When the (1 1 0) surface of PtSbSe (space group Pmn2₁) (film thickness 9.6 Å) is calculated with r²SCAN, the average nearest-neighbor distance is 2.582 angstrom, the height difference between the highest and lowest nuclei in the film is 7.928 angstrom and the shortest interatomic distance is 2.546 angstrom.

When C substituting for B in BaIr2BP (space group I4mm) (1 in 5) is calculated with HSE, the average DOS within approximately ±0.4 eV of the Fermi level is 0.161 states/eV per atom.